Crystal, Case, Method, Bond distance R(I–Hf) [angstrom], Smallest r(I–Zr) to a substrate atom [angstrom], I-Zr bond length to surface (max) [angstrom], Vertical distance above the highest heavy atom of the adsorbate-free surface [angstrom]
bare monoclinic ZrO2(-111), "I atom (bonded to Hf, and to 2 Zr of the surface) of intact adsorbed HfI4, coverage 0.75 per nm²", r2SCAN+rVV10, 3.01, 3.24, 3.35, 1.6